DFT results

HfZrTi2N4 [Pmm2] was studied in DFT (r2SCAN), where its volume per atom equals 10.7 Å³/atom.
Within DFT-PBEsol, Be₂HgTe₄Zn [No. 156] is found to have a volume per atom of 26.5 Å³/atom.
Within DFT (LDA), CoGe₂ (cobalt digermanide) [No. 64] (biaxially strained by -1.5% in the (100) plane) is found to have a volume per atom of 13.4 Å³/atom.
ScTiSnN [P-6m2] was studied in DFT-PBEsol, where its volume per atom equals 15.2 Å³/atom.
Within rVV10, BiSbSeTe₂ [No. 166] is found to have a volume per atom of 33.2 Å³/atom.
MgSn₂ [No. 12] was studied in DFT (r2SCAN), where its volume per atom equals 25.2 Å³/atom.
Within DFT (r2SCAN), Mn2CuMoO6 [R3] (remark: doubtful) is found to have a volume per atom of 11.1 Å³/atom.
Within DFT-PBEsol, Pd₃PtSi₄Zn₂ [No. 5] is found to have a volume per atom of 15.8 Å³/atom.
Within BEEF-vdW, Cu₂SrTe₂ [No. 164] is found to have a volume per atom of 26.8 Å³/atom.
Al₂HfMg [No. 123] was studied in PET-OMat-S (machine-learned potential), where its volume per atom equals 18.2 Å³/atom.
VPd2Au [P4/mmm] was studied in hybrid DFT (HSE06), where its volume per atom equals 15.0 Å³/atom.
Ba₂SiS₄ (barium orthothiosilicate) [No. 40] was studied in r2SCAN+D3(BJ), where its volume per atom equals 28.0 Å³/atom.
CsI₆In₂La [No. 146] (biaxially strained by +1.6% in the (0001) plane) was studied in DFT (r2SCAN), where its volume per atom equals 52.0 Å³/atom.
Al₃CoTa₂ [No. 166] (at 7.5 GPa) was studied in hybrid DFT (HSE06), where its volume per atom equals 14.0 Å³/atom.
Hf₃Zn [No. 123] was studied in DFT-PBEsol, where its volume per atom equals 19.6 Å³/atom.
Within rVV10, WSeTe [C2/m] (-3% biaxial strain in the (100) plane) is found to have a volume per atom of 23.9 Å³/atom.